* Mg<sub>2</sub>Pd<sub>2</sub>Al in Immm, +1% uniaxial strain along [001]: hybrid DFT (HSE06) density of electronic states g(E) within roughly 0.2 eV on either side of the Fermi level 0.331 states/eV per atom, strain energy 0.155 meV atom⁻¹, uniaxial stress σ (positive in tension) 0.677 GPa
* YZn<sub>2</sub>Si in Amm2, on the lattice of YZn2Ga: DFT (r2SCAN) density of electronic states g(E) within roughly 0.2 eV on either side of the Fermi level 0.287 states/eV per atom
* Ti<sub>6</sub>RhTe<sub>2</sub> in P-62m: DFT (PBEsol) density of electronic states g(E) within roughly 0.2 eV on either side of the Fermi level 0.865 states/eV per atom, Hill shear modulus 59.95 GPa, aggregate Young's modulus Y (VRH) 156.7 GPa, stiffness matrix element C11 215.3 GPa, stiffness matrix element C12 110.8 GPa, stiffness matrix element C13 94.41 GPa
* Si2GeSn in P3m1, -3% biaxial strain in the (10-10) plane, other dimensions held: HISS+SOC density of electronic states g(E) within roughly 0.2 eV on either side of the Fermi level 0.051 states/eV per atom
* Pd<sub>3</sub>Ag in Pm-3m: LAK density of electronic states g(E) within roughly 0.2 eV on either side of the Fermi level 0.969 states/eV per atom
* Ni<sub>4</sub>LiSb in C2/m: hybrid DFT (HSE06) (remark: doubtful: the k-mesh, or the interpolation on it, may be too coarse) density of electronic states g(E) within roughly 0.2 eV on either side of the Fermi level 0.488 states/eV per atom
* NbBSe in R-3m: HISS+SOC density of electronic states g(E) within roughly 0.2 eV on either side of the Fermi level 0.160 states/eV per atom
* Sc<sub>3</sub>FeO in Pm-3m: r²SCAN+rVV10 density of electronic states g(E) within roughly 0.2 eV on either side of the Fermi level 0.940 states/eV per atom, spin polarisation in the vicinity of the Fermi level 41.16 %, largest atomic spin magnetic moment 2.871 μB